formula; symmetry; system; functional; remark; result
Cu2Ti3O8; C2/m; -; r2SCAN meta-GGA; not the ground state; "unit-cell parameter a 9.657 Å; b-axis lattice constant 5.795 Å; unit-cell edge length c 5.113 Å"
Sn5Ge5Si6; Cm; substitutional antimony impurity at the germanium site (site 2 of 5), 20% Sb-doped; r2SCAN meta-GGA; -; "unit-cell parameter a 28.41 Å; b-axis lattice constant 4.237 Å; unit-cell edge length c 7.177 Å; doped-site bond distance d_avg, averaged over the 4 nearest neighbours 2.677 Å; ΔV/V (per-atom volumes) 3.582 %"